{"formula": "an O vacancy near the interface of amorphous Al2O3 on monolayer MoS2", "case": "3.7 Å into the amorphous Al2O3 from interface 1, total charge +1, reaction: H in the O vacancy → the vacancy + H on a nearby anion", "xc": "r2SCAN+rVV10 + transition-state theory with a kT/h prefactor", "remark": "one path at one site in one model; not checked against measurements", "log10 k_f (k_f in s⁻¹, ZPE-corrected) at 125 °C": -25.1, "log10 k_f (k_f in s⁻¹, ZPE-corrected) at 400 °C": -9.4}
{"formula": "Si₂=N• dangling bond at the interface of nitrided SiO₂ with Si₀.₇₅Ge₀.₂₅(110) pseudomorphically strained to Si", "case": "0.3 Å into the amorphous SiO2 from interface 2, total charge 0, reaction: N-H → bare N + H on a nearby anion", "xc": "RPBE + transition-state theory with a kT/h prefactor", "remark": "one path at one site in one model; not checked against measurements", "log10 k_f (k_f in s⁻¹, ZPE-corrected) at 125 °C": -13.0, "log10 k_f (k_f in s⁻¹, ZPE-corrected) at 400 °C": -2.2}
{"formula": "a regular N atom near the interface of Si3N4 on Si(001)", "case": "0.1 Å into the Si from interface 1, total charge +1, reaction: H in a bond of the channel → H on the interface's N", "xc": "HISS + transition-state theory with a kT/h prefactor", "remark": "one path at one site in one model; not checked against measurements", "log10 k_f (k_f in s⁻¹, ZPE-corrected) at 125 °C": -2.7, "log10 k_f (k_f in s⁻¹, ZPE-corrected) at 400 °C": 3.9}
{"formula": "a Si dangling bond (backed by three Si) near the interface of HfO2 on Si(001)", "case": "0.6 Å into the Si from interface 1, the upper (001) face of Si against HfO2, total charge 0, reaction: Si-H + H′2 → Si-H′ + HH′", "xc": "HSE06 + transition-state theory with a kT/h prefactor", "remark": "one path at one site in one model; an end point may not be fully relaxed; more than one step, with one saddle converged; this method missed its lab check", "log10 k_f (k_f in s⁻¹, ZPE-corrected) at 125 °C": -14.3, "log10 k_f (k_f in s⁻¹, ZPE-corrected) at 400 °C": -3.0, "log10 of the reverse-reaction rate per second with zero-point vibrational energy correction, 125 °C": -13.6, "log10 of the reverse-reaction rate per second with zero-point vibrational energy correction, 400 °C": -2.5}
{"formula": "an O vacancy near the interface of HfO2/SiO2 on Si(110)", "case": "0.4 Å into the amorphous SiO2 from interface 3, the second interface of SiO2 with HfO2, total charge 0, reaction: Si-Si + H2 → Si-H + H-Si", "xc": "HISS + transition-state theory with a kT/h prefactor", "remark": "one path at one site in one model; the reactants have a lower arrangement; not checked against measurements", "log10 k_f (k_f in s⁻¹, ZPE-corrected) at 125 °C": -17.8, "log10 k_f (k_f in s⁻¹, ZPE-corrected) at 400 °C": -5.0}
{"formula": "terminal O atom attached to only one Si near the a-SiO₂/monolayer MoS₂ heterointerface", "case": "2.4 Å into the amorphous SiO2 from interface 2, total charge 0, reaction: O-H → bare O + H on a nearby anion", "xc": "HSE06+D3(BJ) + transition-state theory with a kT/h prefactor", "remark": "one path at one site in one model; an end point may not be fully relaxed; not checked against measurements", "log10 k_f (k_f in s⁻¹, ZPE-corrected) at 125 °C": -16.9, "log10 k_f (k_f in s⁻¹, ZPE-corrected) at 400 °C": -4.5}
{"formula": "V_O near the a-HfO₂/a-SiO₂ interface, model 2", "case": "5.4 Å into the amorphous HfO2 from interface 1, total charge 0, reaction: among the atoms of the O vacancy + H2, a step that breaks Hf-H, Hf-H, Hf-H and Hf-O and forms Hf-H, Hf-H, Hf-O, Hf-H and Hf-O", "xc": "HISS + transition-state theory with a kT/h prefactor", "remark": "one path at one site in one model; a more direct path may be much lower; not checked against measurements", "log10 k_f (k_f in s⁻¹, ZPE-corrected) at 125 °C": -2.8, "log10 k_f (k_f in s⁻¹, ZPE-corrected) at 400 °C": 3.9, "log10 of the reverse-reaction rate per second with zero-point vibrational energy correction, 125 °C": -2.1, "log10 of the reverse-reaction rate per second with zero-point vibrational energy correction, 400 °C": 4.2}
{"formula": "Ge3≡Ge• dangling bond near the GeO₂/Ge(110) interface", "case": "0.8 Å into the Ge from interface 2, total charge 0, reaction: Ge• + H2 → Ge-H + H", "xc": "r2SCAN + transition-state theory with a kT/h prefactor", "remark": "one path at one site in one model; the released atom ends up bonded, not free; not checked against measurements", "log10 k_f (k_f in s⁻¹, ZPE-corrected) at 125 °C": -1.1, "log10 k_f (k_f in s⁻¹, ZPE-corrected) at 400 °C": 4.8, "log10 of the reverse-reaction rate per second with zero-point vibrational energy correction, 125 °C": 4.2, "log10 of the reverse-reaction rate per second with zero-point vibrational energy correction, 400 °C": 8.0}
{"formula": "In dangling bond with two As and two O back-bonds close to the interface between Al₂O₃ and the In-terminated InAs(001) surface", "case": "1.0 Å into the InAs from interface 1, the upper cation-terminated (001) face of InAs against Al2O3, total charge 0, reaction: In-H → bare In + H in a nearby bond", "xc": "HISS + transition-state theory with a kT/h prefactor", "remark": "one path at one site in one model; the bonds that change differ from those named; an end point may not be fully relaxed; more than one step, with one saddle converged; the path dips below its start; HSE06 and r2SCAN have different tops; not checked against measurements", "log10 k_f (k_f in s⁻¹, ZPE-corrected) at 125 °C": -3.8, "log10 k_f (k_f in s⁻¹, ZPE-corrected) at 400 °C": 3.2}
{"formula": "unsaturated Si bond on an Si atom bonded to one Ge, one O and one Si near the interface of HfO₂/SiO₂ on Si₀.₅Ge₀.₅(001) with the in-plane lattice constant of Si", "case": "0.4 Å into the Si0.5Ge0.5 from interface 4, the lower (001) face of Si0.5Ge0.5 against SiO2, total charge 0, reaction: Si-H + H2O → Si-OH + H2", "xc": "HSE06 + transition-state theory with a kT/h prefactor", "remark": "one path at one site in one model; the molecule starts bonded to another atom; not checked against measurements", "log10 k_f (k_f in s⁻¹, ZPE-corrected) at 125 °C": -15.4, "log10 k_f (k_f in s⁻¹, ZPE-corrected) at 400 °C": -3.6}
{"formula": "non-defect Al-O bond near the interface of a-SiO₂ covered by a-Al₂O₃", "case": "0.6 Å into the amorphous Al2O3 from interface 1, total charge 0, reaction: among the atoms of Al-O + HF, a step that breaks Al-O, Al-O, Al-F and O-H and forms Al-F, Al-F, O-H and O-H", "xc": "HISS + transition-state theory with a kT/h prefactor", "remark": "one path at one site in one model; a more direct path may be much lower; not checked against measurements", "log10 k_f (k_f in s⁻¹, ZPE-corrected) at 125 °C": -19.9, "log10 k_f (k_f in s⁻¹, ZPE-corrected) at 400 °C": -6.2, "log10 of the reverse-reaction rate per second with zero-point vibrational energy correction, 125 °C": -15.9, "log10 of the reverse-reaction rate per second with zero-point vibrational energy correction, 400 °C": -3.9}
{"formula": "V_O near the a-HfO₂/1L-WSe₂ interface", "case": "6.3 Å into the amorphous HfO2 from interface 1, total charge 0, reaction: among the atoms of the O vacancy + H2, a step that breaks Hf-O, Hf-O, Hf-O and Hf-H and forms Hf-H and Hf-O", "xc": "HISS + transition-state theory with a kT/h prefactor", "remark": "one path at one site in one model; a more direct path may be much lower; the start differs between HSE06 and r2SCAN; not checked against measurements", "log10 k_f (k_f in s⁻¹, ZPE-corrected) at 125 °C": 9.6, "log10 k_f (k_f in s⁻¹, ZPE-corrected) at 400 °C": 11.2}
{"formula": "a Si dangling bond (backed by three N) near the interface of Si3N4 on the polar faces of Al0.25Ga0.75N", "case": "1.0 Å into the amorphous Si3N4 from interface 2, the N face, (000-1), of Al0.25Ga0.75N against Si3N4, total charge 0, reaction: Si-H + HCl → Si-Cl + H2", "xc": "RPBE + transition-state theory with a kT/h prefactor", "remark": "one path at one site in one model; not checked against measurements", "log10 k_f (k_f in s⁻¹, ZPE-corrected) at 125 °C": 7.6, "log10 k_f (k_f in s⁻¹, ZPE-corrected) at 400 °C": 10.0, "log10 of the reverse-reaction rate per second with zero-point vibrational energy correction, 125 °C": 5.3, "log10 of the reverse-reaction rate per second with zero-point vibrational energy correction, 400 °C": 8.7}
{"formula": "non-defect Si-O bond near the interface of a-SiO₂ covered by a-Y₂O₃", "case": "0.7 Å into the amorphous SiO2 from interface 1, total charge 0, reaction: Si-O + H2 → Si-H + H-O", "xc": "HSE06 + transition-state theory with a kT/h prefactor", "remark": "one path at one site in one model; may include a change elsewhere in the stack; not checked against measurements", "log10 k_f (k_f in s⁻¹, ZPE-corrected) at 125 °C": -4.4, "log10 k_f (k_f in s⁻¹, ZPE-corrected) at 400 °C": 2.9, "log10 of the reverse-reaction rate per second with zero-point vibrational energy correction, 125 °C": -4.5, "log10 of the reverse-reaction rate per second with zero-point vibrational energy correction, 400 °C": 2.8}
{"formula": "C dangling bond (backed by three C) near the SiO₂/diamond(111) interface", "case": "0.7 Å into the diamond from interface 1, total charge 0, reaction: C• + HF → C-F + H", "xc": "HISS + transition-state theory with a kT/h prefactor", "remark": "one path at one site in one model; not checked against measurements", "log10 k_f (k_f in s⁻¹, ZPE-corrected) at 125 °C": -27.4, "log10 k_f (k_f in s⁻¹, ZPE-corrected) at 400 °C": -10.7, "log10 of the reverse-reaction rate per second with zero-point vibrational energy correction, 125 °C": -3.2, "log10 of the reverse-reaction rate per second with zero-point vibrational energy correction, 400 °C": 3.6}
{"formula": "an N vacancy near the interface of pseudomorphic Al0.25Ga0.75N on GaN(0001)", "case": "1.6 Å into the GaN from interface 1, the Ga face, (0001), of GaN against Al0.25Ga0.75N, total charge +2, reaction: H in the N vacancy → the vacancy + H on a nearby anion", "xc": "r2SCAN + transition-state theory with a kT/h prefactor", "remark": "one path at one site in one model; not checked against measurements", "log10 k_f (k_f in s⁻¹, ZPE-corrected) at 125 °C": -16.1, "log10 k_f (k_f in s⁻¹, ZPE-corrected) at 400 °C": -4.0, "log10 of the reverse-reaction rate per second with zero-point vibrational energy correction, 125 °C": 3.8, "log10 of the reverse-reaction rate per second with zero-point vibrational energy correction, 400 °C": 7.7}
{"formula": "Si dangling bond back-bonded to three O atoms near the Si(001)/SiO₂ interface, model 2", "case": "2.6 Å into the amorphous SiO2 from interface 1, total charge 0, reaction: Si-Cl + H2O → Si-OH + HCl", "xc": "r2SCAN+rVV10 + transition-state theory with a kT/h prefactor", "remark": "one path at one site in one model; not checked against measurements", "log10 k_f (k_f in s⁻¹, ZPE-corrected) at 125 °C": -1.5, "log10 k_f (k_f in s⁻¹, ZPE-corrected) at 400 °C": 4.6, "log10 of the reverse-reaction rate per second with zero-point vibrational energy correction, 125 °C": -8.0, "log10 of the reverse-reaction rate per second with zero-point vibrational energy correction, 400 °C": 0.8}
{"formula": "a Ge dangling bond (backed by two Si and one Ge) near the interface of SiO2 on relaxed Si0.25Ge0.75(001)", "case": "0.9 Å into the Si0.25Ge0.75 from interface 1, total charge 0, reaction: Ge-H → H in one of that atom's back bonds", "xc": "HISS + transition-state theory with a kT/h prefactor", "remark": "one path at one site in one model; the same calculation in HSE06 missed its lab check", "log10 k_f (k_f in s⁻¹, ZPE-corrected) at 125 °C": -9.4, "log10 k_f (k_f in s⁻¹, ZPE-corrected) at 400 °C": -0.1}
{"formula": "an O vacancy near the interface of amorphous La2O3 on amorphous HfO2", "case": "5.4 Å into the amorphous HfO2 from interface 1, total charge +1, reaction: H in the O vacancy → the vacancy + H on a nearby anion", "xc": "HSE06 + transition-state theory with a kT/h prefactor", "remark": "one path at one site in one model; a higher saddle may be missing; not checked against measurements", "log10 k_f (k_f in s⁻¹, ZPE-corrected) at 125 °C": -30.1, "log10 k_f (k_f in s⁻¹, ZPE-corrected) at 400 °C": -12.3, "log10 of the reverse-reaction rate per second with zero-point vibrational energy correction, 125 °C": 4.6, "log10 of the reverse-reaction rate per second with zero-point vibrational energy correction, 400 °C": 8.2}
{"formula": "silicon dangling bond with two Si neighbors and one O neighbor, near the interface between Si(001) and Al₂O₃", "case": "0.6 Å into the Si from interface 2, the lower (001) face of Si against Al2O3, total charge 0, reaction: Si-H + H′2 → Si-H′ + HH′", "xc": "HISS + transition-state theory with a kT/h prefactor", "remark": "one path at one site in one model; the same calculation in HSE06 missed its lab check", "log10 k_f (k_f in s⁻¹, ZPE-corrected) at 125 °C": -14.8, "log10 k_f (k_f in s⁻¹, ZPE-corrected) at 400 °C": -3.2, "log10 of the reverse-reaction rate per second with zero-point vibrational energy correction, 125 °C": -14.7, "log10 of the reverse-reaction rate per second with zero-point vibrational energy correction, 400 °C": -3.2}
{"formula": "regular Si-N bond near the nitridated SiO₂/4H-SiC interface on either polar face of 4H-SiC", "case": "0.3 Å into the amorphous SiO2 from interface 1, the Si face, (0001), of 4H-SiC against nitrided SiO2, total charge 0, reaction: Si-N + NH3 → Si-NH2 + H-N", "xc": "r2SCAN+rVV10 + transition-state theory with a kT/h prefactor", "remark": "one path at one site in one model; more than one step, with one saddle converged; not checked against measurements", "log10 k_f (k_f in s⁻¹, ZPE-corrected) at 125 °C": -24.5, "log10 k_f (k_f in s⁻¹, ZPE-corrected) at 400 °C": -9.0, "log10 of the reverse-reaction rate per second with zero-point vibrational energy correction, 125 °C": 2.4, "log10 of the reverse-reaction rate per second with zero-point vibrational energy correction, 400 °C": 6.9}
{"formula": "missing O atom near the interface of an Al₂SiO₅ film on GaN(0001)", "case": "0.8 Å into the amorphous Al2SiO5 from interface 1, the Ga face, (0001), of GaN against Al2SiO5, total charge 0, reaction: the O vacancy + H2 → 2 H on its cations", "xc": "HSE06 + transition-state theory with a kT/h prefactor", "remark": "one path at one site in one model; the reactants have a lower arrangement; not checked against measurements", "log10 k_f (k_f in s⁻¹, ZPE-corrected) at 125 °C": 8.9, "log10 k_f (k_f in s⁻¹, ZPE-corrected) at 400 °C": 10.7}
{"formula": "an As dangling bond (backed by one As, one Ga and one In) near the interface of Al2O3 on As-terminated In0.5Ga0.5As(001)", "case": "1.3 Å into the In0.5Ga0.5As from interface 1, the upper As-terminated (001) face of In0.5Ga0.5As against Al2O3, total charge 0, reaction: among the atoms of As-H + HCl, a step that breaks As-H and As-H and forms H-H", "xc": "HSE06 + transition-state theory with a kT/h prefactor", "remark": "one path at one site in one model; a more direct path may be much lower; not checked against measurements", "log10 k_f (k_f in s⁻¹, ZPE-corrected) at 125 °C": -9.6, "log10 k_f (k_f in s⁻¹, ZPE-corrected) at 400 °C": -0.2, "log10 of the reverse-reaction rate per second with zero-point vibrational energy correction, 125 °C": 1.0, "log10 of the reverse-reaction rate per second with zero-point vibrational energy correction, 400 °C": 6.1}
{"formula": "Ge3≡Ge• dangling bond near the HfO₂/Ge(001) interface", "case": "0.7 Å into the Ge from interface 2, the lower (001) face of Ge against HfO2, total charge 0, reaction: Ge-H → bare Ge + H in a nearby bond", "xc": "r2SCAN + transition-state theory with a kT/h prefactor", "remark": "one path at one site in one model; not checked against measurements", "log10 k_f (k_f in s⁻¹, ZPE-corrected) at 125 °C": -8.8, "log10 k_f (k_f in s⁻¹, ZPE-corrected) at 400 °C": 0.3, "log10 of the reverse-reaction rate per second with zero-point vibrational energy correction, 125 °C": 7.1, "log10 of the reverse-reaction rate per second with zero-point vibrational energy correction, 400 °C": 9.7}